baddeleyite-type HfO2, C dopant on an O site, charge +3, spin 1/2, on the O site with 3 Hf at a mean 2.08 Å, about C1 symmetry, nucleus: Hf with 6 O at 2.06 to 2.19 Å and 1 C at 2.31 Å, 2.31 Å from the atom with the most spin | HSE06 (remark: the isotropic part lacks core polarization) | ¹⁷⁷Hf Fermi contact hyperfine interaction 18.1 MHz | axial hyperfine constant b of hafnium-177 with A∥ = a + 2b 11.1 MHz